First-principles data

compound & symmetry & case & theory & remark & result \\
\hline
gaseous Sc(OAc)3 & - & name: tris(acetato)scandium & ωB97M-V without VV10//ωB97X-D3(BJ) & not checked against measurements & mean static electronic polarizability 17.2 Å³ \\
oxygen vacancy (V_O) in a-Ga$_2$O$_3$ & - & S4 (180-atom structural model) & HISS & a learned potential made the glass; not checked against measurements; corrected for the glass's own relaxation; a lower path may be missing & long-range migration barrier from the deepest site (charge +2) 1.68 eV \\
germanium (100) surface (2×1) whose dimers each carry one hydrogen atom and one SH group, with all the groups on the same side of the row & - & Hf atom (in Cl3Hf; bonded to 3 Cl, and to 2 S of the surface) of the adsorbed product of the step S-H* + HfCl4 → S-HfCl3* + HCl, surface concentration Γ = 0.78 nm⁻² & HSE06 ΔSCF on r²SCAN+rVV10 geometries & not checked against measurements; the product may have lower forms; less sure, as electrons probably drifted into a level that the hole pulls down; less sure for a transition metal in a compound & core-level Hf 4f7/2 binding-energy shift (relative to Hf bonded to 4 Cl in gaseous HfCl4) -2.52 eV \\
HCOOH* → HCOO* + H* on EtCp-precovered Ir(211) (1.6 EtCp/nm²) & - & 1.82 nm² surface supercell & harmonic transition-state theory on optB88-vdW//rev-vdW-DF2 & the same calculation in rev-vdW-DF2 missed its lab check on clean surfaces' barriers; any barrier to entering the layer is left out & log10 of the reaction probability per collision from the gas (300 °C, if the layer doesn't block it) 0.0 \\
amorphous InGaZnO4 & - & reaction In-O + H2 → In-H + H-O of one molecule with one In-O bond, at one 2.18 Å bond picked as typical, with the attacked In bonded to 5 O, and the leaving O to 1 Ga, 1 Zn and 1 In at angles of 114° and 126° to the bond & r²SCAN+rVV10 & a learned potential made the glass & zero-point correction to the energy of the molecule beside the bond before it reacts (relative to the free gas and the empty glass) 0.23 eV \\
CH$_3$N(CH$_3$)CH$_2$CHNCH$_3$ surface species on a NiAl(100) slab with aluminum termination & - & - & rev-vdW-DF2 & this method missed its lab check & adsorption energy (negative if bound) -3.45 eV; formation energy (against CH4(g), NH3(g) and H2(g)) 2.55 eV \\
NH$_2$- and NH-bearing amorphous Si$_3$N$_4$ in reconstructed form, with HCl added at 0.9 per nm² & - & recoil ejection of Cl from the surface, primary knock-on atom Cl, 0.42 Å deeper than the outermost atom, 1 Cl–Si bond to the slab, directed along the normal toward vacuum, 1.16 nm² cell, 0 K & DFT-r2SCAN & not checked against measurements; a learned potential made the glass & frozen-atom removal energy (to take neutral Cl far away with every atom frozen) 5.01 eV \\
non-crystalline In–Ga–Zn oxide with [In]:[Ga]:[Zn] = 1:1:4 & - & Zn atom (bonded to 5 O; 3.68 Å from the defect) at an O vacancy holding two H (charge +2; as one H on metal and a hydroxyl; the missing O was bonded to 1 In, 1 Ga and 2 Zn; nearest metals Ga at 1.9 Å, Zn at 2.0 Å, In at 2.6 Å, Ga at 3.3 Å and Zn at 3.5 Å) & DFT-r2SCAN & such values missed their lab check; a learned potential made the glass; the structure isn't a minimum in HSE06 & quadrupole coupling C_Q of ⁶⁷Zn 14.5 MHz; field-gradient asymmetry η 0.88 \\
Si(001)-(2×1) surface terminated with hydrogen except at the reaction site & - & band of the antisymmetric Si-H stretch of SiH3 bonded to Si (2 modes per cell) at the reacting site after the step SiH3CH3(g) → SiH3* + CH3* (at the two atoms of one dimer (bare Si and bare Si)), 2.4 nm² supercell & DFT-PBEsol & the product may have lower forms & mean length of the stretching bonds 1.501 Å \\
α-cristobalite SiO$_2$(101) surface with 4.9 single silanol groups/nm² & - & reaction Zn-O-H* + Ti(OMe)4 → Zn-O-Ti(OMe)3* + MeOH (next cycle's ligand exchange; following O-H* + ZnMe2 → O-ZnMe* + CH4 and then O-ZnMe* + H2O → O-Zn(OH)* + CH4; the grafted Zn is bonded to one O and one OH of the surface), 1.63 nm² surface cell & HSE06-D3(BJ)//r²SCAN+rVV10 & - & lowest unoccupied level of the slab (after the step, with any gaseous product gone, relative to vacuum) -1.65 eV \\
non-crystalline In–Ga–Zn oxide with [In]:[Ga]:[Zn] = 1:3:6 & - & Ga atom (with a share of the trapped electrons; neighbours O at 1.94, 1.94 and 2.08 Å; nearest metal Ga at 2.37 Å; 0.96 Å from the defect) at an O vacancy (charge 0; the missing O was bonded to 2 Ga and 1 Zn; nearest metals Ga at 1.0 Å, Ga at 2.0 Å, Zn at 2.4 Å, Zn at 3.1 Å and Zn at 3.6 Å) & DFT-r2SCAN & a learned potential made the glass & gain of s electrons in the atom's sphere (relative to the same atom without the defect) 0.13 \\
hafnium zirconium oxide (HfZrO$_4$) & Pc & tungsten substitutional on hafnium neighboring a lanthanum substitutional on zirconium (W$_{Hf}$–La$_{Zr}$), polar orthorhombic phase, Hf and Zr in alternate (001) planes, charge 0, spin 1/2, about C1 symmetry, nucleus: Zr with 7 O at 2.03 to 2.26 Å, 3.46 Å from the atom with the most spin & PBEsol on HSE06 geometries & hardly checked against measurements for such a metal; the isotropic part is numerically unsure by about 3 MHz; the isotropic part lacks core polarization & isotropic ⁹¹Zr hyperfine coupling a -8.40 MHz \\
solution-phase (water) cleavage of Ge-H in cluster Ge(SiH$_3$)$_3$-H representing SiGe, by H2O aided by H$_3$PO$_4$ & - & 3 more waters included explicitly, 1 mol dm⁻³ etchant, proceeds directly with no adduct & r²SCAN-D4/SMD//B3LYP-D4 & this method missed its lab check; the change with temperature is unreliable; ωB97M-V's barriers for Ge and SiGe are far above those from measured etch rates & log10 of the Eyring rate per bond in s⁻¹ (80 °C, 1 mol/L of etchant) -9.5; log10 of the Eyring rate per bond in s⁻¹ (160 °C, 1 mol/L of etchant) -7.0 \\
CH3CHO adsorbed on Al/Cu-terminated η2-CuAl(001) (axes b < c < a) & - & - & rev-vdW-DF2 & - & zero-point energy change on adsorption 0.05 eV; net Bader charge on the adsorbate -1.40 e; work function change on adsorption (one adsorbate per 1.23 nm²) 0.27 eV; highest harmonic wavenumber of the adsorbate 2990 cm-1 \\
reaction Ti(N(CH3)2)3(Cp)* → Ti(cyclo[CCHCHCHCH])(N(CH3)2)3* + H* on Si-terminated C54-TiSi2(111) precovered with 8.8 Si per nm² & - & 1.82 nm² surface supercell & rev-vdW-DF2 & this method missed its lab check on clean surfaces' barriers; the search may have missed a lower arrangement of the layer; the barrier may be too low, as DFT didn't follow the whole path & activation barrier from the adsorbed reactant 1.13 eV; energy of the transition state relative to the gas-phase reactant -0.35 eV \\
TaN(001)/a-Al$_2$O$_3$/TaN(001) stack with 4.8 extra O atoms per nm² & - & O atom (bonded to 1 Si at 1.69 Å, 1 Al at 1.84 Å and 1 Ta at 2.23 Å; bonded to the added Si; 2.1 Å into the amorphous Al2O3 from the electrode's outer plane) at Si on Al's site (2.9 Å into the amorphous Al2O3 from the electrode's outer plane) in a stack & r²SCAN ΔSCF & atoms' shifts narrowly missed their lab check; one small model of the interface; the stack has a lower, rebuilt form & core-level O 1s binding-energy shift (relative to the same atom without the defect) 0.89 eV \\